Computed values

Pb2Hg2S3Se [R-3m]
functional: GGA-PBEsol
density of states within about 0.2 eV of the Fermi level: 0.097 states/eV per atom

Pd5Sn [C2/m], (010)-plane biaxial strain: -1.5%
functional: OFR2
density of states within about 0.2 eV of the Fermi level: 0.655 states/eV per atom

AlTe (aluminum monotelluride) [Fm-3m], under uniaxial strain of -1.5% in the [001] direction
functional: r²SCAN
density of states within about 0.2 eV of the Fermi level: 0.431 states/eV per atom
mean Fermi velocity: 9.847 10⁵ m/s
energy relative to the unstrained cell: 1.630 meV/atom
uniaxial stress, positive in tension: -1.562 GPa

Ge2Sn [P4/nmm]
functional: vdW-DF-cx
density of states within about 0.2 eV of the Fermi level: 0.479 states/eV per atom

TaS2 (tantalum(IV) sulfide) [R-3m], strained +2.25% in shear between [11-20] and [1-100]
functional: r2SCAN+D3(BJ)
density of states within about 0.2 eV of the Fermi level: 0.500 states/eV per atom
mean Fermi velocity: 5.376 10⁵ m/s
energy relative to the unstrained cell: 1.931 meV/atom
shear stress: 1.409 GPa

Pd3AuZn4 [P4/mmm]
functional: LDA+SOC
density of states within about 0.2 eV of the Fermi level: 0.259 states/eV per atom

AlB2-type zirconium diboride, strained +4.5% in shear between [0001] and [1-100]
functional: SCAN
density of states within about 0.2 eV of the Fermi level: 0.104 states/eV per atom
energy relative to the unstrained cell: 16.73 meV/atom
shear stress: 11.67 GPa

HfMo2Si2C5 [P3m1]
functional: DFT-LDA
density of states within about 0.2 eV of the Fermi level: 0.360 states/eV per atom

VPd3Au2 [Cmmm]
functional: r²SCAN
remark: not the ground state
density of states within about 0.2 eV of the Fermi level: 0.592 states/eV per atom
spin polarisation near the Fermi level: 38.87 %
largest spin moment on one atom: 1.981 μB

CdAgCu [I4mm]
functional: HSE
density of states within about 0.2 eV of the Fermi level: 0.239 states/eV per atom

orthorhombic ruthenium diboride, (100)-plane biaxial strain: -0.5%
functional: r2SCAN+SOC
density of states within about 0.2 eV of the Fermi level: 0.197 states/eV per atom
energy relative to the unstrained cell: 0.974 meV/atom
mean in-plane stress, positive in tension: -3.367 GPa

B19 MoPt, strained +1.2% in shear between [010] and [001]
functional: r²SCAN
density of states within about 0.2 eV of the Fermi level: 0.659 states/eV per atom
mean Fermi velocity: 4.001 10⁵ m/s
energy relative to the unstrained cell: 0.931 meV/atom
shear stress: 1.613 GPa

HfScZn2 [Fm-3m], keeping the HfTiZn2 lattice
functional: WC
density of states within about 0.2 eV of the Fermi level: 0.889 states/eV per atom
mean Fermi velocity: 2.573 10⁵ m/s

CaPd2P2 [P4/mmm]
functional: DFT-LDA
density of states within about 0.2 eV of the Fermi level: 0.343 states/eV per atom

Mo5Al [Cmmm], on the lattice of Nb5Al
functional: GGA-PBEsol
density of states within about 0.2 eV of the Fermi level: 1.015 states/eV per atom
Drude plasma energy (mean over directions): 4.289 eV
resistivity times mean free path, ρλ (mean over directions): 10.19 10⁻¹⁶ Ω m²

Li6InSn [P-6m2]
functional: r2SCAN+D3(BJ)
density of states within about 0.2 eV of the Fermi level: 0.375 states/eV per atom

VFe2Al [Fm-3m]
functional: GGA-PBEsol
density of states within about 0.2 eV of the Fermi level: 0.107 states/eV per atom
shear modulus (Hill average): 148.8 GPa
Young's modulus (Hill average): 370.1 GPa
elastic constant C11: 445.3 GPa
elastic constant C12: 137.6 GPa
elastic constant C44: 145.6 GPa

ZrAuPdAl [F-43m]
functional: r²SCAN
density of states within about 0.2 eV of the Fermi level: 0.423 states/eV per atom
mean Fermi velocity: 6.027 10⁵ m/s
Drude plasma energy (mean over directions): 4.986 eV
resistivity times mean free path, ρλ (mean over directions): 13.02 10⁻¹⁶ Ω m²

TaPd [P4/mmm]
functional: rMS-RPBEl
density of states within about 0.2 eV of the Fermi level: 0.726 states/eV per atom
mean Fermi velocity: 5.473 10⁵ m/s

Fe3Al2Ge [P-3m1]
functional: WC
density of states within about 0.2 eV of the Fermi level: 0.932 states/eV per atom
spin polarisation near the Fermi level: -44.50 %
largest spin moment on one atom: 0.405 μB

TaNb2Cr2Mo [Cmmm], (010)-plane biaxial strain: +2.4%
functional: TM
density of states within about 0.2 eV of the Fermi level: 0.836 states/eV per atom
energy relative to the unstrained cell: 17.20 meV/atom
mean in-plane stress, positive in tension: 7.311 GPa

MgAuIn [F-43m]
functional: LAK
density of states within about 0.2 eV of the Fermi level: 0.389 states/eV per atom
mean Fermi velocity: 10.94 10⁵ m/s

Pt2CuZn [Pmm2]
functional: GGA-PBEsol
density of states within about 0.2 eV of the Fermi level: 0.421 states/eV per atom
mean Fermi velocity: 6.239 10⁵ m/s
shear modulus (Hill average): 53.96 GPa
Young's modulus (Hill average): 149.0 GPa
Drude plasma energy (mean over directions): 6.059 eV
resistivity times mean free path, ρλ (mean over directions): 9.807 10⁻¹⁶ Ω m²

LaNi2 [Fd-3m], on the lattice of LaRh2
functional: PBEsol+SOC
density of states within about 0.2 eV of the Fermi level: 0.612 states/eV per atom
largest spin moment on one atom: 0.000 μB

LaAl3 (lanthanum trialuminide) [Pm-3m]
functional: rSCAN
remark: doubtful
density of states within about 0.2 eV of the Fermi level: 0.428 states/eV per atom
mean Fermi velocity: 6.404 10⁵ m/s

V2MoRh [Fm-3m]
functional: SG4
density of states within about 0.2 eV of the Fermi level: 1.270 states/eV per atom

CaLiYIn [F-43m], keeping the CaLiScIn lattice
functional: MS2
density of states within about 0.2 eV of the Fermi level: 0.592 states/eV per atom
mean Fermi velocity: 3.849 10⁵ m/s

SrIrAl4Si2 [P4/mmm]
functional: HISS+SOC
density of states within about 0.2 eV of the Fermi level: 0.174 states/eV per atom

Sr2Pd2Ag [Immm], strained +2.25% in shear between [010] and [100]
functional: TM
density of states within about 0.2 eV of the Fermi level: 0.345 states/eV per atom
energy relative to the unstrained cell: 1.543 meV/atom
shear stress: 0.892 GPa

hexagonal Ni3Sn, (10-10)-plane biaxial strain: -0.8%
functional: WC
density of states within about 0.2 eV of the Fermi level: 0.587 states/eV per atom

Nb6IrPd [I4/mmm]
functional: rVV10
density of states within about 0.2 eV of the Fermi level: 1.085 states/eV per atom

Au3B2 [R-3c]
functional: vdW-DF-C09
density of states within about 0.2 eV of the Fermi level: 0.259 states/eV per atom